crystal; space group; system; theory; remark; result
anatase HfO2; -; applied [110]–[001] shear of +3.6%; DFT-PBEsol; -; "strain-induced change in total energy 1.511 meV atom⁻¹; shear component of the stress tensor 0.986 GPa"
beta-NaFeO2-type ZnGeN2; -; +3% (001) biaxial strain, out-of-plane dimension fixed; DFT-PBEsol; doubtful; strain-induced change in total energy 25.27 meV atom⁻¹
ordered Mg0.5Zn0.5O; R-3m; uniaxial strain ∥ [11-20]: +1.5%; DFT-r2SCAN; -; "strain-induced change in total energy 1.693 meV atom⁻¹; σ (uniaxial, tension positive) 3.751 GPa"
cubic TiBaO3; -; applied [110]–[001] shear of +0.75%; rigid-ion Morse (force field); -; "strain-induced change in total energy 0.294 meV atom⁻¹; shear component of the stress tensor 0.979 GPa"
SrZrN2 (strontium zirconium nitride); R-3m; under biaxial strain of -1.6% in the (0001) plane; DFT-PBE; -; "strain-induced change in total energy 8.799 meV atom⁻¹; average in-plane stress (tensile positive) -6.036 GPa"
Sb2MnFeO6; R3; uniaxial strain ∥ [0001]: +1%; SevenNet-l3i5 (machine-learned potential); -; "strain-induced change in total energy 0.311 meV atom⁻¹; σ (uniaxial, tension positive) 0.745 GPa"
W3Ag intermetallic; P2/m; under biaxial strain of +3% in the (010) plane; EAM (force field); -; "strain-induced change in total energy 39.33 meV atom⁻¹; average in-plane stress (tensile positive) 12.09 GPa"
Ta3NiSi4 (tantalum nickel silicide); Pm; under biaxial strain of -3% in the (001) plane; PET-OMAD-S (machine-learned potential); -; "strain-induced change in total energy 21.01 meV atom⁻¹; average in-plane stress (tensile positive) -6.286 GPa"
RuCu3Al8; C222; -1% biaxial strain in the (010) plane; DFT (LDA); doubtful; strain-induced change in total energy 1.791 meV atom⁻¹
ordered Sn0.75Ge0.25O2; C2/m; +3% (001) biaxial strain, out-of-plane dimension fixed; PET-OMat-S (machine-learned potential); -; "strain-induced change in total energy 26.34 meV atom⁻¹; average in-plane stress (tensile positive) 11.04 GPa"
MgZn2-type Os2Zr; -; under biaxial strain of -2.4% in the (0001) plane; PET-MAD-S 1.6 (machine-learned potential); -; "strain-induced change in total energy 29.42 meV atom⁻¹; average in-plane stress (tensile positive) -11.82 GPa"
clausthalite (PbSe); -; under biaxial strain of -1.6% in the (001) plane; PW91; -; "strain-induced change in total energy 6.788 meV atom⁻¹; average in-plane stress (tensile positive) -2.349 GPa"
Ca3PCl3; Pm-3m; +2.4% shear strain between [110] and [001]; PBE+D3; -; "strain-induced change in total energy 0.961 meV atom⁻¹; shear component of the stress tensor 0.496 GPa"
Ga2AlAs3; Imm2; +2% biaxial strain in the (001) plane, other dimensions held; GFN1-xTB (tight binding); -; "strain-induced change in total energy 6.833 meV atom⁻¹; average in-plane stress (tensile positive) 2.258 GPa"
ordered Ge2.5Si0.5N4; F-43m; uniaxial strain ∥ [001]: +1%; PET-MAD-S 1.6 (machine-learned potential); -; "strain-induced change in total energy 0.934 meV atom⁻¹; σ (uniaxial, tension positive) 3.108 GPa"
zinc-blende GaN; F-43m; +2.4% uniaxial strain along [001]; DFT-PBE; -; "strain-induced change in total energy 3.512 meV atom⁻¹; σ (uniaxial, tension positive) 4.173 GPa"
SnNb3Se2S6; -; two-dimensional (2D) nanosheet, in-plane εxx = εyy = +1.5%; DFT-PBE; -; "strain-induced change in total energy 3.704 meV atom⁻¹; average in-plane stress σ2D (+ tensile, − compressive) 1.096 N/m"
MoW3S7Te; -; two-dimensional (2D) nanosheet, in-plane εxx = εyy = +1.2%; Stillinger-Weber (force field); -; "strain-induced change in total energy 3.545 meV atom⁻¹; average in-plane stress σ2D (+ tensile, − compressive) 1.578 N/m"
HfOs intermetallic; Pm-3m; under biaxial strain of +2% in the (111) plane; MACE-MPA-0 (machine-learned potential); -; "strain-induced change in total energy 17.61 meV atom⁻¹; average in-plane stress (tensile positive) 8.011 GPa"
ordered Mg0.75Cd0.25F2; Cmmm; ε = +4.5% along [100], all other strain components zero; PET-OMAD-S (machine-learned potential); -; "strain-induced change in total energy 12.77 meV atom⁻¹; σ (uniaxial, tension positive) 7.105 GPa"
Pb3Se2Te; C2/m; under biaxial strain of -1% in the (001) plane; DFT (LDA); -; "strain-induced change in total energy 1.615 meV atom⁻¹; average in-plane stress (tensile positive) -0.852 GPa"
ordered GaP0.625As0.375; Pm; under biaxial strain of +1% in the (100) plane; PET-OMat-S (machine-learned potential); -; "strain-induced change in total energy 2.084 meV atom⁻¹; average in-plane stress (tensile positive) 1.485 GPa"
LiBr (lithium bromide); P63/mmc; under biaxial strain of -3% in the (10-10) plane; PET-OMAD-S+D3(BJ) (machine-learned potential); -; "strain-induced change in total energy 7.557 meV atom⁻¹; average in-plane stress (tensile positive) -2.368 GPa"
SnO (tin oxide); Pmn21; applied [001]–[100] shear of +0.75%; PBE+D3(BJ); -; "strain-induced change in total energy 0.084 meV atom⁻¹; shear component of the stress tensor 0.182 GPa"
ordered Sn0.5Ge0.5O2; Cmmm; under biaxial strain of -2% in the (001) plane; DFT (LDA); -; "strain-induced change in total energy 9.712 meV atom⁻¹; average in-plane stress (tensile positive) -7.769 GPa"
Nb2MoWS8 (niobium molybdenum tungsten sulfide); -; two-dimensional (2D) nanosheet, in-plane εxx = εyy = -1%; PET-OMat-S (machine-learned potential); -; "strain-induced change in total energy 2.864 meV atom⁻¹; average in-plane stress σ2D (+ tensile, − compressive) -1.496 N/m"
ordered W0.5Mo0.5N; P63/mmc; under biaxial strain of +1.5% in the (0001) plane; PET-MAD-S 1.6 (machine-learned potential); -; "strain-induced change in total energy 8.087 meV atom⁻¹; average in-plane stress (tensile positive) 8.229 GPa"
ordered W0.5Mo0.5Te2; -; two-dimensional (2D) nanosheet, in-plane εxx = εyy = +4%; SevenNet-l3i5 (machine-learned potential); -; "strain-induced change in total energy 23.80 meV atom⁻¹; average in-plane stress σ2D (+ tensile, − compressive) 2.261 N/m"
AsSbSTe2; -; two-dimensional (2D) nanosheet, in-plane εxx = εyy = -2%; MACE-MPA-0 (machine-learned potential); -; "strain-induced change in total energy 6.013 meV atom⁻¹; average in-plane stress σ2D (+ tensile, − compressive) -1.711 N/m"
LiNa7B4O10; P1; under biaxial strain of -1% in the (001) plane; DFT-PBE; -; "strain-induced change in total energy 0.554 meV atom⁻¹; average in-plane stress (tensile positive) -0.603 GPa"
TaNbFe4In2 intermetallic; R-3m; under biaxial strain of +2.4% in the (0001) plane; DFT-PBE; -; "strain-induced change in total energy 17.86 meV atom⁻¹; average in-plane stress (tensile positive) 8.332 GPa"
ordered Sn0.75Si0.25; P3m1; -3% (0001) biaxial strain, out-of-plane dimension fixed; SevenNet-0 (machine-learned potential); -; "strain-induced change in total energy 19.05 meV atom⁻¹; average in-plane stress (tensile positive) -3.436 GPa"